## o-hafnium oxide (#29), tantalum incorporated on the hafnium sublattice neighboring yttrium incorporated on the hafnium sublattice, charge -1, spin 1/2, about C1 symmetry, nucleus: Hf with 7 O at 2.03 to 2.24 Å, 3.39 Å from the atom with the most spin
r²SCAN on HSE06 geometries results
remark: hardly checked against measurements for such a metal; the electron may be partly the host's own; the isotropic part lacks core polarization
isotropic ¹⁷⁷Hf hyperfine coupling a: 6.42 MHz
axial ¹⁷⁷Hf hyperfine coupling b (A∥ = a + 2b): -0.27 MHz

## SiO2(101) (α-cristobalite, 4.9 single silanols/nm²), band of the Si-O stretch of OH bonded to Si (mixed with the bend of OH bonded to Si; motion of the slab's own bonds; the lower in wavenumber of 2 such; one mode per cell) at the reacting site after the step O-H* + Hf(MeCp)2Me(OMe) → O-Hf(MeCp)2Me* + MeOH, supercell cross-section 1.6 nm²
GGA-PBEsol results
remark: such values missed their lab check in r2SCAN+rVV10; the product may have lower forms
harmonic wavenumber: 912 cm-1